Computed values

With MACE-MPA-0 (machine-learned potential), we obtain for a (311) slab of L12 TaIr3 (Pm-3m, no. 221) (5.9 Å thick film) a γ_surf of 3.12 J/m^2.
With hybrid DFT (HSE06), we obtain for Zr substituting for Hf in HfNiAuAl (P-3m1) (1 in 8) a substitutional energy of -0.11 eV.